Within transition-state theory on r²SCAN+rVV10, the reaction HfCp(NMe2)3 → C11H22HfN3* + H* (by C-H scission; HfCp(NMe2)3 = (cyclopentadienyl)tris(dimethylamido)hafnium) at a full inhibitor layer of trichloro(propyl)silane (bound by Si(nPr)Cl3 → SiC3H7* + 3 Cl*; 1.3 per nm²) on bare W(110) (1.48 nm² cell, gas at 10 Pa) (remark: not checked against measurements; assumes that the H is carried off; the inhibitors move aside, over an unknown barrier; with estimated vibrations) is found to have a log10 of the site-normalized net reaction rate in s⁻¹ at 150 °C, with competing channels neglected of -0.4, a log10 of the site-normalized net reaction rate in s⁻¹ at 250 °C, with competing channels neglected of -1.7 and a log10 of the site-normalized net reaction rate in s⁻¹ at 350 °C, with competing channels neglected of -2.5.